First-principles data

According to r2SCAN with spin–orbit coupling, holes in Y2(CN2)3 (C2/m) has a thermoelectric power (TEP) at 900 K with doping of 1e+18 per cubic centimetre of 762 uV/K, a thermoelectric power (TEP) at 900 K with doping of 1e+19 per cubic centimetre of 564 uV/K, a thermoelectric power (TEP) at 900 K with doping of 1e+20 per cubic centimetre of 366 uV/K and a thermoelectric power (TEP) at 900 K with doping of 1e+21 per cubic centimetre of 177 uV/K.